Computed values

| Formula | Space group | System | Method | Remark | Result |
|---|---|---|---|---|---|
| MnFeCo₂ | P2/m, #10 | +1.2% (010) biaxial strain | PBEsol | - | volume 11 Å³ per atom |
| SnTiS4 | P-3m1 | - | HSEsol | - | calculated band gap 1.0 eV |
| RhPtPb₄ | Cmme, #67 | +1% strain applied along the [100] axis | MACE-MPA-0 (machine-learned potential) | - | energy relative to the unstrained cell 0.588 meV/atom; uniaxial stress, positive in tension 0.788 GPa |
| InGaS₂ | P6̄m2, #187 | uniaxial ε_[0001] = +3%, ε_⊥ = 0 | HSE06@PBE | - | calculated band gap 2.0 eV |
| InGaSeTe | - | sheet, +1.2% biaxial strain in its plane | PBEsol | - | mean distance to the nearest neighbour 2.630 Å; height between the outermost atoms 5.155 Å; shortest distance from In to its first shell of neighbours 2.605 Å; longest distance from In to its first shell of neighbours 2.788 Å |
| TiSn₄S₁₀ | P3̄m1, #164 | - | GLLB-SC | - | hole mass (harmonic mean over directions) 1.532 m_e |
| InGaAlSb3 | P3m1 | - | LDA | - | energy of formation -0.1 eV per atom |
| InB₇N₈ | Amm2, #38 | at p = 2 GPa | rev-vdW-DF2 | - | lattice constant a 2.591 Å; lattice constant b 12.27 Å; lattice constant c 9.359 Å; density 3.378 g/cm³; mean distance to the nearest neighbour 1.479 Å; shortest distance from N to its first shell of neighbours 1.346 Å |
| Pb2TiMnO6 | P4/mmm | - | CHGNet 0.3.0 (machine-learned potential) | - | volume 12 Å³ per atom |
| IrCo2Ni | P3m1 | +1% uniaxial strain along [1-100] | LAK | doubtful: the cell may not be fully relaxed | energy relative to the unstrained cell 0.643 meV/atom; uniaxial stress, positive in tension 2.275 GPa |
| ReNiP | P-62m | - | PET-OMat-S (machine-learned potential) | - | shear modulus (Hill average) 101.0 GPa; Young's modulus (Hill average) 267.7 GPa; elastic constant C11 428.2 GPa; elastic constant C12 207.0 GPa; elastic constant C13 161.6 GPa; elastic constant C33 395.7 GPa |
| InAg₃O₂ | Pmma, #51 | - | MACE-MPA-0 (machine-learned potential) | - | volume 19 Å³ per atom |